{"formula": "Ba₄Zr₃PbO₁₂ (barium zirconium lead oxide)", "sg": "Im-3m, No. 229", "xc": "DFT-LDA", "mixing energy relative to BaZrO₃ and BaPbO₃ in the Pm-3m structure [meV per atom]": -11.30}